First-principles data

B19 TiPt (space group Pmma), (110) surface, 7.1 Å film by DFT (r2SCAN) → mean nearest-neighbour distance 2.518 Å, height difference between the highest and lowest nuclei in the film 5.713 Å, minimum atomic pair distance r$_{min}$ 2.440 Å
trinickel silicide (100) (space group I4/mmm), 8.7 Å film by DFT (r2SCAN) → mean nearest-neighbour distance 2.376 Å, height difference between the highest and lowest nuclei in the film 7.082 Å, minimum atomic pair distance r$_{min}$ 2.336 Å
Ru$_{3}$Pt$_{2}$Ni (010) (space group Cm), 4.1 Å film by DFT (PBEsol) → mean nearest-neighbour distance 2.448 Å, height difference between the highest and lowest nuclei in the film 2.748 Å, minimum atomic pair distance r$_{min}$ 2.308 Å
Hf4Ru3Ir (space group I4/mmm), (100) surface, 11.4 Å film by DFT (r2SCAN) → mean nearest-neighbour distance 2.730 Å, height difference between the highest and lowest nuclei in the film 9.269 Å, minimum atomic pair distance r$_{min}$ 2.626 Å
Ti5Nb2 (space group C2/c), (001) surface, 10.7 Å film by DFT (r2SCAN) → mean nearest-neighbour distance 2.662 Å, minimum atomic pair distance r$_{min}$ 2.562 Å
IrNi (10$\bar{1}$0) (space group R$\bar{3}$m), 5.3 Å film by DFT (r2SCAN) → mean nearest-neighbour distance 2.482 Å, height difference between the highest and lowest nuclei in the film 4.423 Å, minimum atomic pair distance r$_{min}$ 2.436 Å
TiIrCoSi (110) (space group F$\bar{4}$3m), 4.2 Å film by DFT (r2SCAN) (remark: not the ground state) → mean nearest-neighbour distance 2.434 Å, height difference between the highest and lowest nuclei in the film 2.353 Å, minimum atomic pair distance r$_{min}$ 2.419 Å
ordered Sc$_{0.4}$In$_{0.2}$Al$_{0.4}$N (010) (space group Imm2), 8.8 Å film by hybrid DFT (HSE06) → mean nearest-neighbour distance 2.116 Å, height difference between the highest and lowest nuclei in the film 6.800 Å, minimum atomic pair distance r$_{min}$ 2.028 Å
ordered HgSe$_{0.4}$Te$_{0.6}$ (100) (space group I$\bar{4}$m2), 4.5 Å film by DFT (r2SCAN) → mean nearest-neighbour distance 2.676 Å, height difference between the highest and lowest nuclei in the film 3.044 Å, minimum atomic pair distance r$_{min}$ 2.593 Å
RbBiF6 (space group R-3), (11-20) surface, 3.9 Å film by DFT (r2SCAN) → mean nearest-neighbour distance 2.095 Å, height difference between the highest and lowest nuclei in the film 2.790 Å, minimum atomic pair distance r$_{min}$ 1.998 Å
WMo (space group Cmme), (010) surface, 6.7 Å film by DFT (r2SCAN) → mean nearest-neighbour distance 2.677 Å, height difference between the highest and lowest nuclei in the film 4.333 Å, minimum atomic pair distance r$_{min}$ 2.672 Å
Ca$_{3}$Pd$_{2}$Ag (110) (space group P4/mmm), 10.0 Å film by DFT (r2SCAN) → mean nearest-neighbour distance 2.923 Å, height difference between the highest and lowest nuclei in the film 7.775 Å, minimum atomic pair distance r$_{min}$ 2.832 Å
Ni2Sn (space group P63/mmc), (11-20) surface, 8.5 Å film by DFT (r2SCAN) → mean nearest-neighbour distance 2.510 Å, height difference between the highest and lowest nuclei in the film 6.844 Å, minimum atomic pair distance r$_{min}$ 2.420 Å
Ba3Mg2 (space group P4/mmm), (110) surface, 9.1 Å film by DFT (r2SCAN) → mean nearest-neighbour distance 3.772 Å, height difference between the highest and lowest nuclei in the film 6.356 Å, minimum atomic pair distance r$_{min}$ 3.614 Å
Y$_{2}$Rh$_{2}$Zn (010) (space group Immm), 11.6 Å film by DFT (r2SCAN) → mean nearest-neighbour distance 2.630 Å, height difference between the highest and lowest nuclei in the film 10.88 Å, minimum atomic pair distance r$_{min}$ 2.437 Å
Ti$_{4}$AgZn (110) (space group P4/mmm), 6.2 Å film by DFT (r2SCAN) → mean nearest-neighbour distance 2.697 Å, height difference between the highest and lowest nuclei in the film 4.710 Å, minimum atomic pair distance r$_{min}$ 2.602 Å
Ti3IrRh2 (space group P4/mmm), (110) surface, 8.2 Å film by DFT (r2SCAN) → mean nearest-neighbour distance 2.585 Å, height difference between the highest and lowest nuclei in the film 6.699 Å, minimum atomic pair distance r$_{min}$ 2.525 Å
scheelite-type calcium molybdate (001), 8.5 Å film by DFT (r2SCAN) → mean nearest-neighbour distance 1.877 Å, height difference between the highest and lowest nuclei in the film 7.550 Å, minimum atomic pair distance r$_{min}$ 1.753 Å
Hf2PdCu (space group P4/mmm), (110) surface, 4.6 Å film by DFT (r2SCAN) → mean nearest-neighbour distance 2.644 Å, height difference between the highest and lowest nuclei in the film 2.381 Å, minimum atomic pair distance r$_{min}$ 2.632 Å
Sc$_{4}$PdIn$_{3}$, (110)-cut slab, about 9 Å thick (on the ordered crystal's own axes), with Al for the outermost In by DFT (PBEsol) → mean nearest-neighbour distance 2.887 Å, vertical distance between the top and bottom atoms 7.020 Å, shortest interatomic distance between a substituted site and the remainder of the film 2.965 Å
ScIrGa (10$\bar{1}$0) (space group P$\bar{6}$2m), 18.2 Å film by DFT (r2SCAN) → mean nearest-neighbour distance 2.620 Å, height difference between the highest and lowest nuclei in the film 16.48 Å, minimum atomic pair distance r$_{min}$ 2.529 Å
niobium metal (111) (space group Fd$\bar{3}$m), 15.4 Å film by DFT (r2SCAN) → mean nearest-neighbour distance 2.802 Å, height difference between the highest and lowest nuclei in the film 13.11 Å, minimum atomic pair distance r$_{min}$ 2.650 Å
CoSn$_{4}$ (100) (space group P4/nbm), 12.4 Å film by DFT (r2SCAN) → mean nearest-neighbour distance 2.540 Å, height difference between the highest and lowest nuclei in the film 11.73 Å, minimum atomic pair distance r$_{min}$ 2.463 Å
Cs2ReFBr5 (space group I4mm), (100) surface, 7.5 Å film by hybrid DFT (HSE06) (remark: not the ground state) → mean nearest-neighbour distance 2.589 Å, height difference between the highest and lowest nuclei in the film 6.864 Å, minimum atomic pair distance r$_{min}$ 1.943 Å
CaAgCuSi2 (space group I-4m2), (100) surface, 6.2 Å film by DFT (r2SCAN) → mean nearest-neighbour distance 2.514 Å, height difference between the highest and lowest nuclei in the film 4.578 Å, minimum atomic pair distance r$_{min}$ 2.302 Å
RuBiSb (110) (space group P2$_{1}$/c), 8.7 Å film by DFT (r2SCAN) → mean nearest-neighbour distance 2.594 Å, height difference between the highest and lowest nuclei in the film 9.040 Å, minimum atomic pair distance r$_{min}$ 2.520 Å
PdCu3 (space group I4/mmm), (100) surface, 7.4 Å film by DFT (r2SCAN) → mean nearest-neighbour distance 2.530 Å, height difference between the highest and lowest nuclei in the film 5.606 Å, minimum atomic pair distance r$_{min}$ 2.521 Å
TiPd, (100)-cut slab, about 11 Å thick, with Au for the outermost Pd by DFT (PBEsol) → mean nearest-neighbour distance 2.712 Å, vertical distance between the top and bottom atoms 9.226 Å, shortest interatomic distance between a substituted site and the remainder of the film 2.769 Å
SrAu$_{6}$Si (11$\bar{2}$0) (space group R$\bar{3}$m), 10.1 Å film by DFT (r2SCAN) → mean nearest-neighbour distance 2.566 Å, height difference between the highest and lowest nuclei in the film 9.333 Å, minimum atomic pair distance r$_{min}$ 2.360 Å
NiSi2 (space group Fm-3m), (311) surface, 14.6 Å film by DFT (r2SCAN) → mean nearest-neighbour distance 2.290 Å, height difference between the highest and lowest nuclei in the film 13.61 Å, minimum atomic pair distance r$_{min}$ 2.234 Å
Ba2Au (space group I4/mcm), (100) surface, 3.9 Å film by DFT (r2SCAN) → mean nearest-neighbour distance 3.117 Å, height difference between the highest and lowest nuclei in the film 2.636 Å, minimum atomic pair distance r$_{min}$ 3.117 Å
SrRh$_{2}$Ga$_{2}$ (010) (space group Fddd), 7.8 Å film by DFT (r2SCAN) → mean nearest-neighbour distance 2.581 Å, height difference between the highest and lowest nuclei in the film 6.462 Å, minimum atomic pair distance r$_{min}$ 2.403 Å